Simulation summary

With strained cells' stresses (r2SCAN), we obtain for LaScTe3 in Pnma, No. 62 (temperature: 600, bands: hse06, carriers: electrons, doping: 19) a longitudinal elastic stiffness given to AMSET of 80 GPa.
With DFT-HSE06, we obtain for Cu3TaTe2Se2 in Cmm2, No. 35 a cell volume per atom of 26 Å^3/atom.
With DFT-PBEsol, we obtain for the (10-10) surface of Mo2SiAs in P-6m2 an E_surf of 2.3 J/m2.
Calculations on Sc4Zr5 in R-3m with DFT-r2SCAN yield a bulk modulus of 74 GPa.
Calculations on Hf2Zr2Os2PdPtSb4 in R3m, No. 160 with Meep, on r2SCAN with the gap of HSE06 yield a wire-grid PER at 365 nm of 54.9 dB and an optical transmission through the wire-grid polarizer (WGP) at 365 nm of 58 %.
With DFT-r2SCAN, we obtain for Al2SiO5 in Cmc21, No. 36 an ε_∞ of 2.42, a frequency of the lowest Γ-point optical mode of 89 cm^-1 and a maximum phonon frequency ω_max at Γ (with NAC) of 1236 cm^-1.
Calculations on the (21-31) surface of Mg2In in P-62m with DFT-r2SCAN yield an E_surf of 0.7 J/m2.
With DFT-r2SCAN, we obtain for the Ni9Pt(0 0 1) surface in I4/mmm, No. 139 an E_surf of 1.4 J/m2.